When Ag5PdSn2 (Pmm2) is calculated with r²SCAN, the atomic volume is 18.2 Å³ per atom. We ran PBE+D3 on Ba3CdF8 (Pm-3m) and found that its atomic volume is 18.3 Å³ per atom.